Calculated properties

We ran DFT (PBEsol) on Ru$_{3}$Rh$_{2}$ [C2/m] and found that its density of states within about 0.2 eV of the Fermi level is 1.038 states/eV per atom.
We ran optB86b-vdW on C54 titanium digermanide and found that its density of states within about 0.2 eV of the Fermi level is 0.362 states/eV per atom.
We ran DFT (PBE) on Ti$_{3}$Co$_{3}$Ge$_{2}$Si [P$\bar{6}$] and found that its density of states within about 0.2 eV of the Fermi level is 0.767 states/eV per atom.
We ran vdW-DF-C09 on Ni2GeSi [Pmn21] and found that its density of states within about 0.2 eV of the Fermi level is 0.295 states/eV per atom.
When Cu2GaAl2 [P3m1] is calculated with DFT (PBE), the density of states within about 0.2 eV of the Fermi level is 0.314 states/eV per atom.
When BiCoS$_{3}$ [P4mm] (-1% axial strain in the [001] direction) is calculated with r2SCAN meta-GGA, the density of states within about 0.2 eV of the Fermi level is 0.776 states/eV per atom.
We ran LAK on EuGe2-type calcium disilicide and found that its density of states within about 0.2 eV of the Fermi level is 0.120 states/eV per atom and its energy relative to the R-3m structure is 33.31 meV/atom.
We ran DFT (PBEsol) on MnFePd$_{6}$ [Fm$\bar{3}$m] and found that its density of states within about 0.2 eV of the Fermi level is 0.763 states/eV per atom and its largest spin moment on one atom is 3.845 μB.